Calculated properties

formula  symmetry  case  functional  adsorption energy of intact H2O (r²SCAN) [eV]
(001) tetragonal HfMoN surface  P4/nmm  -  DFT-r2SCAN  -0.70
Pd5Sn2  P4/mmm  (112) surface  DFT-r2SCAN  -0.40
(101) tetragonal LiZn12 surface  I4/mmm  -  DFT-r2SCAN  -0.75
(0001) alpha-Ta2C surface  P-3m1  -  DFT-r2SCAN  -0.78
(111) cubic Pd16S7 surface  I-43m  -  DFT-r2SCAN  -0.98
(111) orthorhombic TaW3B4 surface  Pmm2  -  DFT-r2SCAN  -0.98
(110) B2 FeRh surface  -  -  DFT-r2SCAN  -0.55
(001) tetragonal Mn4N3 surface  I4/mmm  -  DFT-r2SCAN  -0.49
(010) orthorhombic TiIrO4 surface  Cmmm  -  DFT-r2SCAN  -1.09
Mn4Co5Ga  P4/mmm  (001) surface  DFT-r2SCAN  -0.29
(201) tetragonal V3CrIr4 surface  P4/mmm  -  DFT-r2SCAN  -1.03
(001) monoclinic Zr2Nb2C3 surface  C2/m  -  DFT-r2SCAN  -1.02
(110) tetragonal Hf4Fe4Ge7 surface  I4/mmm  -  DFT-r2SCAN  -1.09
(110) cubic LaNi4Pt surface  F-43m  -  DFT-r2SCAN  -0.80
(100) cubic TaNb6Ga surface  Pm-3  -  DFT-r2SCAN  -0.93
(31-2) monoclinic HfTi3N surface  C2/m  -  DFT-r2SCAN  -0.96
(10-10) Nb2CAs MAX phase surface  -  -  DFT-r2SCAN  -0.91
(100) CuAu-ordered InGaSb2 surface  -  -  DFT-r2SCAN  -0.66
La4SbTe7  P-4m2  (001) surface  DFT-r2SCAN  -0.79
(001) tetragonal Cu3SbSe4 surface  I-42m  -  DFT-r2SCAN  -0.40
(01-12) trigonal YZr2N3 surface  P-3m1  -  DFT-r2SCAN  -0.72
(0001) rhombohedral Gd2Al3 surface  R-3m  -  DFT-r2SCAN  -0.85
(110) tetragonal Fe13Co3 surface  P4/mmm  -  DFT-r2SCAN  -0.51
(10-11) rhombohedral Ca2Fe2Ni15 surface  R-3m  -  DFT-r2SCAN  -0.87